* amorphous gallium-zinc oxide (2:1 Ga:Zn), Ga atom (bonded to 4 O; 3.73 Å from the defect) at an O vacancy (charge 0; the missing O was bonded to 2 Ga and 1 Zn; nearest metals Ga at 1.6 Å, Zn at 1.8 Å, Ga at 2.3 Å, Ga at 2.5 Å and Zn at 3.4 Å): HSE06 on r2SCAN geometries (remark: such values missed their lab check; a learned potential made the glass) nuclear quadrupole coupling constant C_Q of ⁷¹Ga 20.1 MHz